Formula & Symmetry & System & Method & Result \\
\hline
Zr4InC2Te & P-6m2 & - & r2SCAN & states at Fermi level with spin-orbit coupling 0.19 per eV per atom \\
C₈H₁₈Cl₃O₅Pr & P1̄ & - & r²SCAN+rVV10 & electrons per atom (filled shells, Pr 5d) 1.2; band centre from the valence band top (filled shells, Pr 5d) -2.18 eV; electrons per atom (filled shells, H 1s) 0.7; band centre from the valence band top (filled shells, H 1s) -4.90 eV; electrons per atom (filled shells, C 2p) 2.7; band centre from the valence band top (filled shells, C 2p) -5.02 eV \\
MoFeNi₁₄ & P4/mmm & - & r2SCAN & net magnetic moment 0.68 μB/atom \\
Ti₅Nb₅Si₆ & Amm2 & - & r2SCAN & plasma frequency 2.24 eV; rms Fermi velocity 2.07 ×10⁵ m/s; resistivity times mean free path 22.6 ×10⁻¹⁶ Ω m²; lowest plasma frequency 1.54 eV; highest plasma frequency 3.01 eV; resistivity times mean free path along best axis 13.6 ×10⁻¹⁶ Ω m² \\
Ca₂MgPd₃As₄ & P4̄m2 & - & r2SCAN & absorption of a small sphere in water (400 to 700 nm) 22 μm²/μm³; absorption of a small sphere in water (700 to 1350 nm) 8.8 μm²/μm³ \\
Zr₅Au₃ & P4/mmm & - & r2SCAN & bulk modulus 129 GPa \\
La₂Ni₄ZnSn₃ & P4̄m2 & - & r2SCAN & quadrupole coupling size (Zn) 10.3 MHz; highest NQR line (Zn) 3.09 MHz \\
LaRu₂Ga₃ & P6/mmm & - & r2SCAN & field gradient Vzz (La) 26.6 ×10²¹ V/m²; field gradient's asymmetry (La) 0.00; quadrupole coupling size (La) 133 MHz; highest NQR line (La) 28.4 MHz; field gradient Vzz (Ru) 2.10 ×10²¹ V/m²; field gradient's asymmetry (Ru) 0.00 \\
Sb3TeAt7 & P3m1 & - & r²SCAN+rVV10 & formation energy -0.21 eV/atom \\
TaNbRu & P3m1 & - & r2SCAN & shear modulus 108 GPa; Young's modulus 282 GPa; Poisson ratio 0.31; density 12.7 g/cm³; hydrostatic bulk modulus 241 GPa; universal anisotropy index 0.49 \\
C₁₅H₁₈O₂S & P2₁ & - & r²SCAN+rVV10 & field gradient Vzz (S) -21.6 ×10²¹ V/m²; field gradient's asymmetry (S) 0.81; quadrupole coupling size (S) 36.2 MHz; highest NQR line (S) 20.0 MHz \\
Sr₂Ir₄SnSb₃ & P4̄m2 & 119Sn Mössbauer parameters & r2SCAN & isomer shift against CaSnO3 or SnO2 (Sn) 1.59 mm/s; quadrupole splitting (Sn) 0.99 mm/s; field gradient Vzz (Sn) -11.9 ×10²¹ V/m²; field gradient's asymmetry (Sn) 0.00 \\
Ce₂SnBr₈ & C2/m & - & r²SCAN+rVV10 & volume 32.0 Å³/atom \\
CsPbPS₄ & Pnma & - & r²SCAN+rVV10 & electrons per atom (filled shells, S 3p) 4.7; band centre from the valence band top (filled shells, S 3p) -1.98 eV \\
EuY3Se4 & Pmmm & - & HSE06 & calculated band gap 0.00 eV \\
La₅RuIn & P4/mmm & - & r2SCAN & mean Bader charge (La) 0.80 e; mean Bader charge (Ru) -2.11 e; mean Bader charge (In) -1.88 e \\